r2SCAN predicts that the (110) face of ordered Sn<sub>0.125</sub>Ge<sub>0.875</sub>O<sub>2</sub> (Pmmm) has a specific surface energy of 1.16 J/m².